[BEEF-vdW] anticotunnite dilithium oxide, As_O defect, 1/16 substitution: total spin moment per cell = 0.999 μB, largest on-site spin moment = 0.323 μB
[LDA] Cd5Hg3Se6Te2 [P1, no. 1], Bi_Te defect (next to 2 Cd and 2 Hg), 1/4 substitution (remark: doubtful: it includes the strain energy of another functional's geometry): ΔE_sub = 1.44 eV
[r2SCAN] InAl3P2As2 [Amm2], neutral As vacancy (next to 2 Al and 2 In), 32-atom cell, from the pure elements: defect formation energy = 2.92 eV
[r2SCAN] MgRh2Si(001) surface [Cmcm, no. 63], d_slab = 14.0 Å: surface energy per unit area = 2.02 J/m^2